reconstructed hydroxylated (0001) surface of hexagonal La2O3 with 7.5 of its OH groups per nm² replaced by fluorine, reaction OH(surface) + HF(g) → F(surface) + H2O(g), 1.20 nm² cell; HSE06//r²SCAN+rVV10 (remark: not checked against measurements); mean energy of reaction for building up this coverage from zero: -0.84 eV; mean energy change of the reaction on going from 5.0 nm⁻² to this coverage: -0.76 eV
the bcc Mo(110) / Mo-terminated W5Si3-type Mo5Si3(110) junction, listed from the bottom up, matched at 18:4 surface cells, strained by up to 1.8%, each crystal's close-packed rows turned from the last one's by 7°; RPBE (remark: the same calculation in r2SCAN missed its lab check; an idealized interface; a lower electronic state may exist); work of adhesion between bottom Mo and top Mo5Si3: 3.87 J/m2
Si(OEt)4 adsorbed on fluorinated monoclinic HfO2(001), with 7.6 bridging F per nm², coverage 0.95 per nm², reacted: split into SiC6H15O3 (on Hf and O) and C2H5O (on Hf), 1 Si-O bond opened; rev-vdW-DF2//r²SCAN+rVV10 (remark: not checked against measurements; one of several forms of this termination; the surface is metastable, as it has a lower form; other products may be lower); E_ads for reactive adsorption from the gas phase (negative if exothermic): -2.12 eV
Si nitride Si-N bond cleavage by F⁻ (Si(OH)3-NH2 cluster, water as solvent), 2 further explicit waters, etchant at 1 mol/L, associative path; PBE0-D3(BJ)/SMD//B3LYP-D4 (remark: this method missed its lab check; ωB97M-V's Si-N barriers are far below those from measured etch rates); Gibbs free energy of activation ΔG‡ at 25 °C for the greatest climb from the reactants or any previously reached minimum: 38.4 kJ mol⁻¹; log10(k_Eyring/s⁻¹) per bond at 25 °C with 1 mol/L etchant: 6.1
short-circuited TiB2(0001)/GaN(0001)/TiB2(0001) capacitor with a wurtzite film and Ti-terminated electrodes, 8 cation planes thick, AlB2-type TiB2 strained to fit the film, abrupt single-domain model, at the interface that the polarization points toward; r²SCAN+rVV10 (remark: not checked against measurements; the electrode is strained by up to 5.2%; the film reconstructed here); interfacial separation (outermost film cations to first electrode plane): 2.39 angstrom; rumpling of the electrode's first atomic plane: 0.00 angstrom; total Bader charge in the interface-side half of the electrode slab: 8.61 e/nm²; average Bader charge of the film's outermost N atoms: -1.72 e; greatest out-of-plane protrusion of the film's N atoms past its interfacial cation layer: 0.99 angstrom
a-Si3N4 surface bearing 4.3 NH2 groups and 4.3 NH groups per nm², reaction C7H5O2* + H* → PhCOOH at a full inhibitor layer of benzoic acid (bound by PhCOOH + NH2* → C7H5O2* + NH3; 4.3 per nm²), 1.16 nm² cell; HSE06-D3(BJ)//r²SCAN+rVV10 (remark: r2SCAN+rVV10 missed its lab check on layers' densities and losses; its edge-sharing tetrahedra may be unusually reactive; one patch of a glass that a learned potential made; other bonds change too; the slab has a lower form); reaction energy to the adsorbed products: 2.46 eV; reaction energy after desorption of the gaseous product: 3.49 eV; desorption energy E_des of the gas-phase product: 1.03 eV
the reaction Al(C2H5)3Cl* → Al(C2H5)3* + Cl* on Al-terminated γ-TiAl(110); harmonic transition-state theory on rev-vdW-DF2 (remark: this method missed its lab check on barriers; only an estimate, as no saddle converged); log10 of the forward rate coefficient in s⁻¹ at 200 °C: 7.5; log10 of the forward rate coefficient in s⁻¹ at 300 °C: 8.4; log10 of the forward rate coefficient in s⁻¹ at 400 °C: 9.1; log10 of the site-normalized backward rate constant in s⁻¹ at unit coverages, 300 °C: 9.1
single Mg atom on freestanding pristine monolayer 1T-HfS2, where it lands; r²SCAN+rVV10 (remark: this method missed its lab check); distance from the sheet's mid-plane: 2.56 angstrom
B2H6 on mono-H-terminated Ge(100)-(2×1), both dimer atoms carrying one H each, coverage 0.78 per nm², intact; RPBE-D3//r²SCAN+rVV10 (remark: not checked against measurements); adsorption energy (negative if bound): -0.20 eV
the gas-phase ion-pair formation e⁻ + CF3CF2CH3 → CH3CFCF3⁺ + F⁻ + e⁻, parent molecule: 1,1,1,2,2-pentafluoropropane; ωB97M-V//ωB97X-D3(BJ) (remark: not checked against measurements); thermochemical threshold at 0 K: 10.20 eV
a-InGaZnO4 (cooled at 270 K/ps) with interstitial H, mean over sites; HSE06 (relaxed in HSE06) (remark: a learned potential made the glass; not checked against measurements; leaves out levels buried in the valence band, so may be too shallow; some of its traps are shallow in r2SCAN, and may ionise in a larger cell); filled Kohn-Sham defect level relative to the conduction band minimum (charge -1, as a hydroxyl beside two trapped electrons): -1.10 eV
3-layer MoSe2 with AbA BcB CbC stacking, sites lettered from the bottom, anions in capitals; DFT (LDA) (remark: not checked against measurements); E_VBM − E_vac (top side): -5.241 eV; conduction band edge with respect to the vacuum level above the slab: -4.318 eV